{"compound": "monoclinic La₂CoPtO₆", "space_group": "P2₁/c, monoclinic", "system": "neutral O vacancy (V_O) (site 2 of 3), 40-site supercell", "method": "PBEsol+DMFT", "maximum dynamically screened moment of a d shell in the paramagnetic state [μ_B]": 2.792, "largest instantaneous d-shell magnetic moment [μ_B]": 2.837}
{"compound": "cubic ZrNbMn₄", "space_group": "F4̄3m, cubic", "system": "neutral Nb-on-Mn antisite defect (Nb_Mn), 24-site supercell", "method": "PBEsol+DMFT", "maximum dynamically screened moment of a d shell in the paramagnetic state [μ_B]": 1.091, "largest instantaneous d-shell magnetic moment [μ_B]": 2.320}
{"compound": "tetragonal Rb₂NbSeCl₅", "space_group": "I4mm, tetragonal", "system": "Nb-site Mo (Mo_Nb), substitution level 1/4", "method": "PBEsol+DMFT", "maximum dynamically screened moment of a d shell in the paramagnetic state [μ_B]": 1.051, "largest instantaneous d-shell magnetic moment [μ_B]": 1.874}
{"compound": "monoclinic SrRuP₂O₈", "space_group": "C2/m, monoclinic", "system": "O-site N (N_O) (site 1 of 3), 12.5% N doping", "method": "PBEsol+DMFT", "maximum dynamically screened moment of a d shell in the paramagnetic state [μ_B]": 0.757, "largest instantaneous d-shell magnetic moment [μ_B]": 1.552}
{"compound": "orthorhombic Fe₅Co₃B₈", "space_group": "Pmm2, orthorhombic", "system": "B-site C (C_B) (site 6 of 8), 6.25% C doping", "method": "PBEsol+DMFT", "maximum dynamically screened moment of a d shell in the paramagnetic state [μ_B]": 0.765, "largest instantaneous d-shell magnetic moment [μ_B]": 1.827}
{"compound": "Ti2Mn2Ir2ZnAl", "space_group": "P-4m2", "system": "neutral Al vacancy, 32-atom cell", "method": "PBEsol+DMFT", "maximum dynamically screened moment of a d shell in the paramagnetic state [μ_B]": 3.235, "largest instantaneous d-shell magnetic moment [μ_B]": 3.453}
{"compound": "monoclinic Nb₈B₃C", "space_group": "C2/m, monoclinic", "method": "PBEsol+DMFT", "maximum dynamically screened moment of a d shell in the paramagnetic state [μ_B]": 0.093, "largest instantaneous d-shell magnetic moment [μ_B]": 1.708, "quasiparticle mass enhancement": 1.096}
{"compound": "hexagonal Fe₃As(101̄0) surface", "space_group": "P6₃/mmc, hexagonal", "system": "4.3-Å-thick slab", "method": "PBEsol+DMFT", "maximum dynamically screened moment of a d shell in the paramagnetic state [μ_B]": 2.274, "largest instantaneous d-shell magnetic moment [μ_B]": 2.595}
{"compound": "Co2Ni3", "space_group": "I4/mmm", "system": "(110) surface, 6.9 Å film", "method": "PBEsol+DMFT", "maximum dynamically screened moment of a d shell in the paramagnetic state [μ_B]": 1.639, "largest instantaneous d-shell magnetic moment [μ_B]": 1.872}
{"compound": "monoclinic MoVS₄", "space_group": "Cm, monoclinic", "method": "PBEsol+DMFT", "maximum dynamically screened moment of a d shell in the paramagnetic state [μ_B]": 0.252, "largest instantaneous d-shell magnetic moment [μ_B]": 1.789, "quasiparticle mass enhancement": 1.221}
{"compound": "orthorhombic VIr₂Al₈(001) surface", "space_group": "Immm, orthorhombic", "system": "5.5-Å-thick slab", "method": "PBEsol+DMFT", "maximum dynamically screened moment of a d shell in the paramagnetic state [μ_B]": 0.637, "largest instantaneous d-shell magnetic moment [μ_B]": 1.997, "quasiparticle mass enhancement": 1.200}
{"compound": "orthorhombic molybdenum diphosphide (MoP₂)", "space_group": "Cmc2₁, orthorhombic", "system": "P-site As (As_P) (5-fold site), 12.5% As doping", "method": "PBEsol+DMFT", "maximum dynamically screened moment of a d shell in the paramagnetic state [μ_B]": 0.061, "largest instantaneous d-shell magnetic moment [μ_B]": 1.711}